ordered AgMg2.5Cd1.5I9 in No. 1 was studied in r2SCAN+rVV10, where its density equals 5.08 g/cm³, its energy above competing phases equals 12 meV/atom and its cohesive energy equals 2.54 eV/atom.
Within r2SCAN, BaPd5Sb4 in No. 85 is found to have a density of 7.91 g/cm³, an energy above competing phases of 95 meV/atom, a cohesive energy of 3.83 eV/atom and a states at Fermi level of 0.47 per eV per atom.
Ti3Cu in No. 223 was studied in PBEsol, where its density equals 5.76 g/cm³, its energy above competing phases equals 15 meV/atom and its states at Fermi level equals 1.26 per eV per atom.
MnPtO4 in P2/c was studied in r2SCAN+U, where its density equals 8.75 g/cm³ and its energy above competing phases equals 28 meV/atom.
Within r2SCAN, Ac2CuSbTe2Se3 in No. 62 is found to have a density of 7.23 g/cm³, an energy above competing phases of 71 meV/atom and a cohesive energy of 4.14 eV/atom.
Ca7Pd3O12 in No. 5 was studied in r2SCAN, where its density equals 4.74 g/cm³, its energy above competing phases equals 25 meV/atom and its cohesive energy equals 5.06 eV/atom.
Within r2SCAN, ScTaN2 in No. 194 is found to have a density of 9.83 g/cm³, a cohesive energy of 7.26 eV/atom and a states at Fermi level of 0.007 per eV per atom.
Zn3SiAs2Se2 in No. 115 was studied in r2SCAN+rVV10, where its density equals 5.06 g/cm³, its energy above competing phases equals 29 meV/atom and its cohesive energy equals 3.19 eV/atom.
Within r2SCAN, Cs2SmReN4 in P21/m is found to have a density of 6.22 g/cm³ and an energy above competing phases of -57 meV/atom.
Dy6MgSc2HfS14 in No. 6 was studied in r2SCAN+rVV10, where its density equals 5.69 g/cm³, its energy above competing phases equals 18 meV/atom and its states at Fermi level equals 0.09 per eV per atom.
Within r2SCAN, AgGaS2 in No. 26 is found to have a density of 4.66 g/cm³, an energy above competing phases of 17 meV/atom and a cohesive energy of 3.52 eV/atom. When AgGaS2 (I-42d) is measured, the density is 4.702 g/cm³ (298 K).
Li2B in No. 63 was studied in rev-vdW-DF2, where its density equals 1.03 g/cm³, its energy above competing phases equals 99 meV/atom and its states at Fermi level equals 0.25 per eV per atom.
SnGe2O6 in P-31m was studied in r2SCAN, where its density equals 6.57 g/cm³, its energy above competing phases equals 21 meV/atom and its cohesive energy equals 4.93 eV/atom.
Within r2SCAN, TaW2GeSi5 in No. 129 is found to have a density of 10.03 g/cm³, an energy above competing phases of 53 meV/atom, a cohesive energy of 5.96 eV/atom and a states at Fermi level of 0.16 per eV per atom.
Within r2SCAN+U, OsVO4 in No. 65 is found to have a density of 8.10 g/cm³, an energy above competing phases of 36 meV/atom and a states at Fermi level of 0.29 per eV per atom.
RaPtH3 in No. 139 was studied in r2SCAN+rVV10, where its density equals 9.76 g/cm³ and its cohesive energy equals 3.57 eV/atom.